| compound | space group | system | theory | remark | result |
|---|---|---|---|---|---|
| InGaPAs | P-4m2, no. 115 | (110) biaxial strain, ε = -3.6% | DFT (PBE) | - | energy relative to the unstrained cell 20.89 meV/atom; mean in-plane stress, positive in tension -3.877 GPa |
| Ni3SeO6 | R3 | +0.5% biaxial strain in the (10-10) plane | PET-OMat-S (machine-learned potential) | not the ground state | energy relative to the unstrained cell 0.434 meV/atom; mean in-plane stress, positive in tension 1.393 GPa |
| Mo2SeS3 | - | 2D form, +0.8% equibiaxial in-plane strain | PET-OMat-S+D3(BJ) (machine-learned potential) | - | energy relative to the unstrained cell 1.685 meV/atom; mean in-plane stress, positive in tension 1.157 N/m |
| ScInN2 | R-3m, no. 166 | -4.5% strain along the [0001] axis, no transverse cell relaxation | HSE03 | doubtful: it includes the strain energy of another functional's geometry | energy relative to the unstrained cell 36.82 meV/atom |